Simulation summary

1. LaPtP [I41md]: optB88-vdW average volume per atom 21.5 Å3/atom
2. hexagonal ZrPt₆Si₄ [#187]: PBEsol average volume per atom 15.1 Å3/atom